DFT results

Formula	Space group	Theory	ΔH_mix relative to InGa3As2P2 (Pmm2) and InAl3As2P2 (Pmm2) [meV atom⁻¹]
InAlGa2As2P2	Pm	OFR2	0.360
InAl2GaAs2P2	Pmm2	PET-OMat-S (machine-learned potential)	-0.517